Compound; System; Functional; Remark; Specific resistance of the spin-up channel [fΩ m²]; AR_↓ [fΩ m²]
Mn guest atoms at the symmetric (11-24)[1-100] tilt boundary of hcp Ru; substitutional at Ru site, 1.55 solute atoms/nm²; LDA + Landauer transport; "the same calculation in r2SCAN missed its lab check on pure metals' clean boundaries; what a magnetic solute adds depends strongly on the functional; may not be converged"; 1.38; 1.43
Mn substituting for Si at the Σ3 (112)[1-10] symmetric tilt grain boundary in fluorite CoSi2; 0.96 solute atoms per nm²; LDA + Landauer transport; "the same calculation in r2SCAN missed its lab check on pure metals' clean boundaries; what a magnetic solute adds depends strongly on the functional; may not be converged"; 3.23; 3.61
Mn substituting for Ni at the Σ5 (210)[001] symmetric tilt grain boundary in CsCl-type NiAl; 1.36 solute atoms per nm²; LDA + Landauer transport; "the same calculation in r2SCAN missed its lab check on pure metals' clean boundaries; what a magnetic solute adds depends strongly on the functional; may not be converged"; 1.54; 2.19
fcc Rh Σ3(111)[1-10] symmetric tilt GB (coherent twin) with Ni solute; substitutional at Rh site, 5.33 solute atoms/nm²; PBEsol + Landauer transport; "the same calculation in r2SCAN missed its lab check on pure metals' clean boundaries; what a magnetic solute adds depends strongly on the functional; the functionals differ on the solute's moment; may not be converged; its magnetic state is unsure"; 0.374; 0.374
ruthenium incorporated on the aluminum sublattice at the Σ5 (210) symmetric tilt grain boundary about [001] in CsCl-type RuAl; 0.84 at/nm² of solute; r²SCAN + Landauer transport; "this method missed its lab check on pure metals' clean boundaries; what a magnetic solute adds depends strongly on the functional; the functionals differ on the solute's moment; may not be converged"; 3.84; 3.94
Mn at the Σ7 (321)[-111] symmetric tilt grain boundary in fcc Cu; substituting for Cu, 4.18 solute atoms per nm²; PBEsol + Landauer transport; "the same calculation in r2SCAN missed its lab check on pure metals' clean boundaries; the solute changed the boundary's structure; the functionals differ widely on the added resistance; what a magnetic solute adds depends strongly on the functional; may not be converged"; 0.368; 0.678